Calculated properties

Cs$_{2}$CdBr$_{3}$Cl (space group Immm) was studied in r²SCAN+rVV10, where its nearest neighbours (Cd–Cl) equals 2.65 Å, its nearest neighbours (Cd–Br) equals 2.74 Å and its nearest neighbours (Cs–Br) equals 3.58 Å.